compound	space group	case	theory	surface energy per unit area [J m-2]
InSb3Se6	P21/m	(10-1) surface	r2SCAN+rVV10	0.3
strontium copper oxide (Sr4Cu2O7)	P2_1/c, no. 14	(100)-oriented surface	r2SCAN	0.7
Ba3SrCa2W2O12	P1, no. 1	(011)-oriented surface	r2SCAN+rVV10	1.4
intermetallic MnPd4Au3	I4/mmm, no. 139	(110)-oriented surface	r2SCAN	1.4
rubidium manganese chloride (Rb3Mn2Cl7)	I4/mmm, no. 139	(101)-oriented surface	r2SCAN+U+rVV10	0.3
Zn2TeS	I-42d	(110) surface	r2SCAN+rVV10	0.5
CaNiIn4	Cmcm	(150) surface, no spin	r2SCAN	0.8
intermetallic NbVCo	Amm2, no. 38	(101)-oriented surface	r2SCAN	2.9
dysprosium iridium silicide (DyIr2Si2)	P4/nmm, no. 129	(112)-oriented surface	r2SCAN	1.8
intermetallic Zr4Cu2In5	I4/mmm, no. 139	(001)-oriented surface	r2SCAN	0.6
silver magnesium gallium telluride (AgMgGaTe3)	Cm, no. 8	(010)-oriented surface	r2SCAN+rVV10	0.4
intermetallic HfAu	P4/mmm, no. 123	(111)-oriented surface	r2SCAN	1.6
rubidium cerium telluride (RbCeTe2)	R-3m, no. 166	(10-17)-oriented surface	r2SCAN+rVV10	0.4
calcium gallium oxide (Ca3Ga2O6)	I4/mmm, no. 139	(001)-oriented surface	r2SCAN+rVV10	1.2
Zr5TiN6	C2/m	(10-1) surface	r2SCAN	1.5
cesium indium sulfide (CsInS2)	C2/c, no. 15	(11-1)-oriented surface	r2SCAN	0.4